{"compound": "HfZr₃O", "space_group": "Pm3̄m", "system": "(111) surface, top layer half a plane of O, then HfZr₃", "method": "DFT-r2SCAN", "surface formation energy [J m-2]": 1.87}
{"compound": "Ca₂Zr₃O₈", "space_group": "C2/m", "system": "Caᵢ, growth conditions most conducive to defect formation", "method": "r2SCAN with HSE06 band edges", "remark": "further charges may be stable", "formation energy for E_F in the middle of the band gap [eV]": -1.75}
{"compound": "Li₆NBr₃", "space_group": "Ibca", "system": "Mg_Li, 16f (0.18, 0.14, 0.69), growth conditions giving the lowest defect formation energy", "method": "r2SCAN with HSE06 band edges", "energy of formation for net charge +1 with the electron chemical potential at the VBM [eV]": -0.92}
{"compound": "Zr₆RhBi₂", "space_group": "P6̄2m", "system": "(101̄0) surface, top layer Zr, then Bi", "method": "DFT-r2SCAN", "work function [eV]": 3.89}
{"compound": "barium hydride nitride", "space_group": "R3̄m", "system": "(101̄1) surface, top layer half a plane of H, then Ba, from the bulk band edges", "method": "DFT-r2SCAN", "EA [eV]": 0.76}
{"compound": "magnesium germanium diphosphide", "space_group": "I4̄2d", "system": "Ge_P, growth conditions most conducive to defect formation", "method": "r2SCAN with HSE06 band edges", "energy of formation for net charge +2 with the electron chemical potential at the VBM [eV]": 1.45, "energy of formation for net charge +1 with the electron chemical potential at the VBM [eV]": 1.26, "energy of formation for net charge 0 with the electron chemical potential at the VBM [eV]": 1.54, "energy of formation for net charge -1 with the electron chemical potential at the VBM [eV]": 2.59}
{"compound": "SrNb₂O₄", "space_group": "Pbcm", "system": "Cl_O, 4d site at (0.49, 0.65, 0.25)", "method": "r2SCAN with HSE06 band edges", "remark": "further charges may be stable", "number of unpaired electrons per defect of charge +1": 0.00, "number of unpaired electrons per defect of charge 0": 1, "number of unpaired electrons per defect of charge -1": 0.00}
{"compound": "SrAgSF", "space_group": "P4/nmm", "system": "(101) surface, top layer S, then AgF", "method": "DFT-r2SCAN", "filled surface-state position with respect to the VB maximum [eV]": 0.65, "directionally averaged tensile surface stress [N/m]": 0.2}
{"compound": "Mo₀.₃₆₁W₀.₆₃₉Se₂", "space_group": "P6₃/mmc", "system": "random substitutional alloy", "method": "r2SCAN+rVV10", "mean atomic volume [Å^3/atom]": 20.7}
{"compound": "NiPt₃", "space_group": "P4/mmm", "system": "dilute solid solution of aluminum", "method": "DFT-r2SCAN", "remark": "it replaces Ni; with a chemical potential of -0.31 eV for the replaced atom", "solution energy relative to the elemental solute [eV]": -2.72}
{"compound": "caesium lanthanum sulfate", "space_group": "P2₁/c", "system": "(101̄) surface, top layer Cs (out of CsLaO), then O, O, O, S, LaO (out of CsLaO) and 2 O", "method": "DFT-r2SCAN", "Cs surface-atom displacement along the outward normal, referenced to the slab center [Å]": -0.28}
{"compound": "SrBiO₃", "space_group": "C2/c", "system": "self-trapped hole polaron", "method": "DFT-r2SCAN", "remark": "no self-trapped carrier was found", "trapping energy [eV]": 0.00}